formula & symmetry & system & theory & remark & E$_{f}$ [eV atom⁻¹] \\
\hline
Ba3Sc4O9 & R-3m & - & DFT (LDA) & doubtful: it includes the strain energy of another functional's geometry & -3.77 \\
Ge1 Sc7 Sn1 Te2 & Cm & - & DFT-r2SCAN & - & -0.87 \\
Mo3 Nb2 S7 Se3 & Cm & two-dimensional crystal, layer count 1 & r²SCAN+rVV10 & doubtful: it includes the strain energy of another functional's geometry & -0.99 \\
ZnCd4SeSTe3 & Cm & - & PET-OMat-S (machine-learned potential) & - & -0.51 \\